r2SCAN+rVV10 gives initially bare Si(111), with adatoms and rest atoms (2×2), after adsorbing 0.7 HCl per nm² (1.53 nm² cell) (remark: a rebuilt layer, which a real surface needn't reach) a mean Bader charge (added Cl bonded to 1 Si) of -0.78 e and a mean Cl-Si bond length (added Cl bonded to 1 Si) of 2.089 Å.

r2SCAN+rVV10 predicts that (2×1) Ge(100) with H on every dimer atom, one each, plus 0.8 adsorbed HF per nm² (1.28 nm² cell) (remark: a rebuilt layer, which a real surface needn't reach) has a mean Bader charge (added H bonded to 1 Ge) of -0.32 e and a mean H-Ge bond length (added H bonded to 1 Ge) of 1.538 Å.

r2SCAN+rVV10 predicts that initially bare ZrN(100), after replacing 2.4 N per nm² by 2 O each (0.84 nm² cell) (remark: a rebuilt layer, which a real surface needn't reach) has a mean Bader charge (added O bonded to 4 Zr) of -1.44 e and a mean O-Zr bond length (added O bonded to 4 Zr) of 2.285 Å.

r2SCAN+rVV10 predicts that the (001) surface of anatase TiO2, initially clean, following adsorption of 10.9 HCl nm⁻² (1.28 nm² cell) (remark: a rebuilt layer, which a real surface needn't reach; the starting surface has a lower form) has a mean Bader charge (added H bonded to 1 O) of 0.63 e and a mean H-O bond length (added H bonded to 1 O) of 0.989 Å.

r2SCAN+rVV10 predicts that initially clean Ag(111) after adsorption of 6.9 S atoms per nm² (0.86 nm² cell) (remark: a rebuilt layer, which a real surface needn't reach) has a mean Bader charge (added S bonded to 7 Ag) of -0.66 e and a mean S-Ag bond length (added S bonded to 7 Ag) of 2.712 Å.

r2SCAN+rVV10 gives HBr-covered rutile GeO2(110) (0.9 HBr/nm², initially bare) (1.07 nm² cell) (remark: sensitive to the slab's thickness) a mean Bader charge (added Br bonded to 1 Ge) of -0.48 e and a mean Br-Ge bond length (added Br bonded to 1 Ge) of 2.401 Å.

r2SCAN+rVV10 gives GaN(10-10) with all top-layer Ga capped by one F and all top-layer N by one H, plus 6.1 adsorbed HF per nm² (0.99 nm² cell) (remark: a rebuilt layer, which a real surface needn't reach) a mean Bader charge (added H bonded to 1 N) of 0.39 e and a mean H-N bond length (added H bonded to 1 N) of 1.019 Å.